Calculated properties

| crystal | space group | system | method | bulk modulus B [GPa] |
|---|---|---|---|---|
| PtRu8 | I4/mmm | - | PET-OMat-S (machine-learned potential) | 286 |
| Ba₂Mo₂NO₅ | P4/mmm, tetragonal | - | MACE-MPA-0 (machine-learned potential) | 128 |
| FePd₄Ni₄ | C2/m, monoclinic | - | DFT-PBEsol | 209 |
| La2SnBr2 | R-3m | - | PET-OMat-S+D3(BJ) (machine-learned potential) | 22 |
| SrAg₂SnS₃Se | P1, triclinic | - | PET-OMat-S (machine-learned potential) | 29 |
| Cs₂MgSnSe₄ | I4̄2m, tetragonal | - | PET-MAD-S 1.6 (machine-learned potential) | 21 |
| MgZrPd₂ | I4mm, tetragonal | - | MACE-MPA-0 (machine-learned potential) | 91 |
| AgPbSeF | P4/nmm, tetragonal | - | DFT-PBEsol | 67 |
| VPd7 | Fm-3m | - | MACE-MPA-0 (machine-learned potential) | 162 |
| U₂Hf | P6/mmm, hexagonal | - | DFT-PBEsol | 130 |
| Zr₆WSb₂ | P6̄2m, hexagonal | - | PET-OMat-S (machine-learned potential) | 108 |
| TaMo₇ | Immm, orthorhombic | - | PET-MAD-S 1.6 (machine-learned potential) | 177 |
| PdAgZnTl | F4̄3m, cubic | - | DFT-r2SCAN | 99 |
| CsNO₂ | P3₁21, trigonal | - | DFT-PBEsol | 17 |
| YGaPbSi | P4/mmm, tetragonal | - | DFT-PBEsol | 66 |
| BaRa₂In₃Si₃H₃ | R3, rhombohedral | - | DFT-PBEsol | 45 |
| TaPt₆Ga | P4/mmm, tetragonal | - | DFT-r2SCAN | 254 |
| ordered Zr₀.₅Ti₀.₅GeSe | P4mm, tetragonal | - | DFT-PBEsol | 119 |
| MgHgPb2As4 | I-4 | on the lattice of MgHgSn2As4 | DFT-r2SCAN | 62 |
| ordered Ti₃In₀.₅Ga₀.₅N | P4/mmm, tetragonal | - | PET-OMAD-S (machine-learned potential) | 151 |
| MgMnFe₂N | P4/mmm, tetragonal | - | MACE-MPA-0 (machine-learned potential) | 132 |
| Ti4MoN5 | I4/mmm | - | MACE-MPA-0 (machine-learned potential) | 275 |
| CsNa₂Bi | R3̄m, rhombohedral | - | DFT-PBEsol | 9 |
| MgAgZn2Se4 | Ama2 | - | DFT-PBEsol | 58 |